First-principles data

With rev-vdW-DF2, we obtain for the reaction NH* + O* → OH* + N* on Ni/Si-terminated NiSi(010) (axes b < a < c) (remark: not checked against measurements) a reaction energy (each species adsorbed separately) of 0.65 eV. Calculations on the reaction Te (adatom) + Si (top layer) → Te (top layer) + Si (adatom) (an adatom's exchange into the top layer) on clean Si(001)-2×1 with +1.5% in-plane biaxial strain (2.44 nm² simulation cell) with HSE06-D3(BJ)//r2SCAN+rVV10 (remark: not checked against measurements; a bare dimer is flat rather than buckled in some state; on this stretched face a flat dimer may be lower) yield a reaction energy of 0.93 eV and a reaction energy (to the product, at the best site found) of 0.54 eV. With optB88-vdW//rev-vdW-DF2, we obtain for the reaction HCOOH* + O* → HCOO* + OH* on the Ru(10-15) surface (remark: not checked against measurements) a reaction energy (each species adsorbed separately) of -0.93 eV. With rev-vdW-DF2 on r2SCAN+rVV10 geometries, we obtain for the reaction Si-O + H2 → Si-H + H-O of one molecule with one Si-O bond in SiO2 in the amorphous state (representative scissile bond of 1.63 Å, attacked Si center 4-fold coordinated by O, departing O 2-fold by Si with a bond angle of 142°) (remark: the same calculation in r2SCAN+rVV10 missed its lab check on reaction energies; a learned potential made the glass) a reaction energy (from the free gas and the empty glass, negative if favourable) of 1.41 eV. With optB88-vdW//rev-vdW-DF2, we obtain for SiHN(CH3)2(ads) → N(CH3)2(ads) + SiH(ads) on HfSi(210) (Si termination, cell axes b < c < a) (remark: not checked against measurements) a reaction energy (each species adsorbed separately) of 0.62 eV. With optB88-vdW//rev-vdW-DF2, we obtain for the reaction (Cp)* → CHCHCHCHCH* on Rh(111) precovered with 9.9 O per nm² (periodic surface cell of 1.01 square nanometres) (remark: not checked against measurements; the layer rearranges into a higher form than its reference, and a lower one may exist; the search may have missed a lower arrangement of the layer) a reaction energy (each species adsorbed separately) of 1.56 eV. Calculations on the reaction O-[C3H7Cl2Si]* + MoCl5 → O-MoCl4* + [C3H7Cl2Si]Cl at a full inhibitor layer of trichloro(propyl)silane (bound by Si(nPr)Cl3 + H* → SiC3H7Cl2* + HCl; 2.7 per nm²), less one molecule per cell, on a-Al2O3 slab with 7.2 surface OH per nm² (1.11 nm² periodic slab model) with HSE06-D3(BJ)//r2SCAN+rVV10 (remark: not checked against measurements; one patch of a glass that a learned potential made; the slab has a lower form) yield a reaction energy (from the separated reactants to the adsorbed products) of -0.83 eV and a reaction energy (from the separated reactants to the separated products) of -0.47 eV. With optB88-vdW//rev-vdW-DF2, we obtain for CH3CH2C(a) → CH3CHC(a) + H(a) on the Si-terminated (10-12) face of TaSi2 (remark: not checked against measurements) a reaction energy (each species adsorbed separately) of 0.13 eV.